r²SCAN gives rhombohedral Li2BaNd2Sc2Te6 [R-3m] an incompressibility of 48 GPa.